At the r²SCAN+rVV10 level, BaCaAuTe3 (Cmcm) shows a calculated band-gap energy of 0.0 eV.